Task: estimate the PW91 result for Sr₂CuB₂O₆ in R3̄m (under an applied pressure of 12 GPa).
Answer: net magnetic moment μ 0.09 Bohr magnetons per atom

Q: What does revPBE give for AuLi₂AsTe₄ in P4̄2m (-2.4% biaxial strain in (110), no Poisson relaxation)?
A: The density of states within about 0.2 eV of the Fermi energy is 0.329 states/eV per atom.

Q: What does SevenNet-l3i5 (machine-learned potential) give for InGaAl₂O₆ in R3 (R3-type order, 88% pairs of dissimilar atoms)?
A: The enthalpy of formation is -2.30 eV/atom.

Q: What does DFT (r2SCAN) give for rock-salt TiN in Fm-3m (-2% biaxial strain in the (110) plane)?
A: The density of states within about 0.2 eV of the Fermi energy is 0.381 states/eV per atom and the Fermi velocity averaged over the Fermi surface is 7.630 10⁵ m/s.

Q: What does MACE-MPA-0 (machine-learned potential) give for ordered Li₃Cd₀.₅Zn₀.₅ in R3̄m (ε_biax = -3.6% in the (0001) plane)?
A: The strain energy Es is 7.365 meV per atom and the mean biaxial stress (tension positive) is -1.946 GPa.

Task: estimate the PBE+U result for EuRu₈Zn₃ in I4₁/amd.
Answer: enthalpy of formation 0.10 eV/atom

Task: estimate the HSEsol result for BiCl₃ in Pm3̄m (ε_biax = +2% in the (001) plane).
Answer: calculated band gap 1.62 eV

Q: What does DFT (PBE) give for In₃ScO₆ in R3 (constrained to the In₃AlO₆ lattice)?
A: The avg. NN distance rNN is 2.071 Å and the ⟨dNN⟩ (Sc site, 6-fold coordination) is 2.098 Å.